Calculated properties

r2SCAN meta-GGA predicts that the interface between ZrVSi and AlP(001) has an interfacial energy σ of 0.28 J m-2.

r2SCAN meta-GGA gives the interface between VSi$_2$ and Si(100), with segregated Sn an interfacial energy σ of 1.72 J m-2.

r²SCAN with HSE06 band edges gives the interface between YGa$_6$ and ZnO(0001) (remark: this method failed its lab check) a Φ$_{Bn}$ of -0.19 eV and a Φ$_{Bp}$ of 2.69 eV.

r²SCAN+rVV10 gives the Ti$_3$SiC$_2$(0001)/Ar(100) interface (remark: this method failed a lab check: work of separation) a W$_{sep}$ of 0.13 J m-2.

r2SCAN meta-GGA gives substitutional Te on the As site at the TiN(001)/In$_{0.5}$Ga$_{0.5}$As(001) interface (impurity sheet density 1.44×10¹⁴ cm⁻²) (remark: an idealized interface; this method failed its lab check on Si and Ge) an energy difference ΔE (As site in the bulk-like region of In$_{0.5}$Ga$_{0.5}$As minus main interfacial site) of 1.14 eV, an energy at the As site in the seventh atomic layer of In$_{0.5}$Ga$_{0.5}$As relative to the main interface site of 1.02 eV, an E(As site, In$_{0.5}$Ga$_{0.5}$As atomic layer 3) − E(main interface site) of 0.79 eV and an energy on the As site in the first atomic layer of In$_{0.5}$Ga$_{0.5}$As relative to the main interface site of 0.00 eV.

r2SCAN meta-GGA predicts that a largely disordered Tc$_3$Zr electrode on Al$_2$O$_3$, with 7 O/nm² at the interface (remark: a learned potential made the glass; this method failed its lab check) has an EWF of 4.592 eV.

HSE06 hybrid DFT gives antimony replacing silicon at the interface between IrSi(001) and Si(111) (impurity sheet density 1.3×10¹⁴ cm⁻²) (remark: the contact is strongly strained; the reference site may not be converged; an idealized interface; the same calculation in r2SCAN failed its lab check) an E(impurity at interface) − E(impurity in bulk Si) of -1.00 eV, an interface segregation energy with respect to a bulk-like site in IrSi of -0.40 eV and a partitioning energy (bulk IrSi minus bulk Si) of -0.61 eV.

r2SCAN meta-GGA gives amorphous SiO$_2$/largely crystalline HfO$_2$ with a mixed oxide layer of 75% Rb and 25% Ta (remark: a learned potential made the glass) a ΔVt of -1.514 V, an added stack thickness Δt of 3.031 angstrom and a (E − E$_{crystalline}$ oxide) per cation of -1.534 eV.

r²SCAN+rVV10 gives Rh(111) on V2O5(001) (shcherbinaite structure) a film–substrate separation of 1.90 angstrom.

r²SCAN+rVV10 predicts that the As$_2$O$_5$(100)/OsAl$_2$(110) interface has a W$_{sep}$ of 2.65 J m-2, a smallest cross-interface atomic separation of 1.76 angstrom and an interface dipole potential step ΔV of 1.32 eV.

r²SCAN with hybrid band edges predicts that Zr$_{0.8}$P$_{0.2}$O$_{1.28}$N$_{0.55}$ deposited on GaN (remark: a learned potential made the glass) has a valence-edge offset (barrier for holes) of 0.179 eV.

r2SCAN meta-GGA gives Gd on InAlP2(110) an interfacial energy σ of -3.04 J m-2.